## a shorted capacitor of wurtzite Al0.67Sc0.33N (0001) between Pt(111) electrodes, 8 cation planes thick, ordered alloy with zigzag chains of the rarer cation, fcc Pt strained to fit the film, abrupt single-domain model, with Ga in place of all the outermost cations at its top interface
spin-polarized r2SCAN+rVV10 on geometries relaxed without spin results
remark: not checked against measurements
energy per unit area for upward polarization relative to downward: -0.61 J/m^2

## a shorted capacitor of polar (Pca21) Hf0.5Zr0.5O2 (001) between Mo(110) electrodes, 8 cation planes thick, ordered alloy, bcc Mo strained to fit the film, abrupt single-domain model, polarization counted from cubic fluorite, with Ti in place of the metal of the electrode's first plane at its top interface
PBEsol with a finer k-mesh on r2SCAN+rVV10 geometries results
remark: not checked against measurements
energy per unit area for upward polarization relative to downward: 0.54 J/m^2

## a shorted capacitor of polar (Pca21) HfO2 (001) between Mo(110) electrodes, 8 cation planes thick, bcc Mo strained to fit the film, abrupt single-domain model, polarization counted from cubic fluorite, with 1 O added for each outermost cation at its top interface
r2SCAN+rVV10 results
remark: not checked against measurements; an energy is sensitive to the k-mesh
energy per unit area for upward polarization relative to downward: -0.34 J/m^2

## a shorted capacitor of polar (Pca21) ZrO2 (001) between Mo(110) electrodes, 8 cation planes thick, bcc Mo strained to fit the film, abrupt single-domain model, polarization counted from cubic fluorite, with 1/2 O removed and 1/2 N added for each outermost cation at its top interface
PBEsol with a finer k-mesh on r2SCAN+rVV10 geometries results
remark: not checked against measurements
energy per unit area for upward polarization relative to downward: -0.15 J/m^2